Simulation summary

When TlNiS [P21/c] is calculated with r²SCAN+rVV10, the average QTAIM charge of Tl is 0.47 e, the average QTAIM charge of Ni is 0.32 e and the average QTAIM charge of S is -0.79 e.
When C13H13NO2S [P21, No. 4] is calculated with r²SCAN+rVV10, the computed Eg^dir is 2.51 eV.
We ran r2SCAN meta-GGA on Li-exchanged natrolite (Li2Al2Si3O10·2H2O) and found that its avg. Bader vol. (Li) is 3.6 Å³, its avg. Bader vol. (Al) is 3.5 Å³, its avg. Bader vol. (H) is 2.4 Å³, its avg. Bader vol. (Si) is 2.7 Å³ and its avg. Bader vol. (O) is 18.4 Å³.
When CsCdAsO4 [R-3, No. 148] is calculated with r2SCAN meta-GGA, the electron effective mass mn* (density of states) is 0.45 m₀, the effective density of states in the conduction band at 300 K is 7.6e+18 cm^-3, the splitting between the lowest and second-lowest conduction bands is 2.25 eV, the effective mass of holes is 8.3 m₀, the valence band DOS mass is 9.8 m₀ and the effective density of states in the valence band at 300 K is 7.7e+20 cm^-3.
We ran r2SCAN meta-GGA on NbCoNi6 [C2/m] and found that its enthalpy of formation is -0.09 eV atom⁻¹.
When RbAgTc2O8 [C2/m, No. 12] is calculated with r2SCAN meta-GGA, the enthalpy of formation is -1.51 eV atom⁻¹.
When Y2PdAg3 [Pmm2, No. 25] is calculated with r2SCAN meta-GGA, the elastic stiffness constant C44 is 0.6 GPa, the elastic stiffness constant C55 is 16.8 GPa and the elastic stiffness constant C66 is 20.7 GPa.
We ran r2SCAN meta-GGA on PdCu4Zn4 [I4/mmm] and found that its number of electrons in occupied 4d states per Pd atom is 9.6, its normalized first moment of the occupied Pd 4d projected density of states about EF is -3.46 eV, its number of electrons in occupied 3d states per Cu atom is 9.8, its normalized first moment of the occupied Cu 3d projected density of states about EF is -3.19 eV, its number of electrons in occupied 3d states per Zn atom is 10 and its normalized first moment of the occupied Zn 3d projected density of states about EF is -7.78 eV.